First-principles data

With LDA, we obtain for a (100)-oriented surface of Al3PAs2 in I-4m2 (thickness t = 6.0 Å) an IP of 5.6 eV. With mBEEF, we obtain for Sn substituting for Al in a sheet of AlCl3 (1 in 8) an IP of 6.3 eV. With GGA-PBEsol, we obtain for a (11-20)-oriented surface of Ba2H3I in P-3m1 (thickness t = 8.9 Å) an IP of 3.8 eV. Calculations on a (001)-oriented surface of ZrO2 in C2/m (thickness t = 13.0 Å) with HSE yield an IP of 9.1 eV. Calculations on the (100) surface of In4GaNAs4 in I-4 (13.6 Å film) with r²SCAN yield an IP of 5.2 eV. Calculations on a (101)-oriented surface of Sr2Sb2Te in I4/mmm (thickness t = 16.6 Å) with HSE yield an IP of 2.8 eV. Calculations on the (11-20) surface of RbTlI2 in R3m (14.7 Å film) with r²SCAN yield an IP of 5.3 eV. Calculations on a (110)-oriented surface of BiInPt2Ti2 in I-42d (thickness t = 4.4 Å) with HISS yield an IP of 4.3 eV. With r²SCAN+D3(BJ), we obtain for a 2D form of Al2Mg2S3Te2 in P-3m1 (layer count 2) an IP of 5.5 eV. Calculations on a (010)-oriented surface of SnPb4S2Se3 in Cm (thickness t = 6.4 Å) with HSE yield an IP of 4.7 eV. Calculations on a (100)-oriented surface of ordered GaP0.4As0.4Sb0.2 in C2 (thickness t = 13.4 Å) with HISS yield an IP of 5.2 eV. Calculations on a (001)-oriented surface of MgLiCl2Br in P21/m (thickness t = 9.0 Å) with HISS+SOC yield an IP of 8.9 eV. Calculations on a (100)-oriented surface of Zn2MgSSe2 in I-4m2 (thickness t = 6.0 Å) with HSE yield an IP of 6.4 eV. With HSE, we obtain for a (110)-oriented surface of V2Sr2O7 in C2/m (thickness t = 5.9 Å) an IP of 7.2 eV. Calculations on a (010)-oriented surface of ordered Si0.5Ge0.25Sn0.25 in Fmm2 (H-terminated 19.4 Å slab) with r²SCAN yield an IP of 4.3 eV. With N12-SX, we obtain for a (11-20)-oriented surface of AlYCO in P63mc (thickness t = 8.6 Å) an IP of 3.6 eV. Calculations on a (010)-oriented surface of ordered In0.25Al0.75As0.25Sb0.75 in Cm (thickness t = 8.7 Å) with GGA-PBEsol yield an IP of 5.0 eV. Calculations on a (010) film of La2OS2 (about 8 Å thick (on the ordered crystal's own axes), with Se for the outermost S) with GGA-PBEsol yield an IP of 4.8 eV. With GGA-PBEsol, we obtain for a (010)-oriented surface of SnAg2Sc2S6 in C2/m (thickness t = 5.6 Å) an IP of 4.9 eV. With HSE, we obtain for the (11-20) surface of In2Al2NP3 in P3m1 (9.6 Å film) an IP of 5.7 eV. With HSE06@PBE, we obtain for a (100)-oriented surface of TeSe5 in C2 (thickness t = 10.5 Å) an IP of 6.1 eV. Calculations on a sheet of Hf3TiS8 in R-3m (3 layers) with rVV10 yield an IP of 6.4 eV. Calculations on a thin (101)-oriented layer of CaBaAsF (thickness ≈ 8 Å, indices referred to the ordered cell) with HSE yield an IP of 3.8 eV. With r²SCAN+D3(BJ), we obtain for a sheet of TiSnS3Se in Cm (1 layer) (remark: doubtful) an IP of 6.4 eV.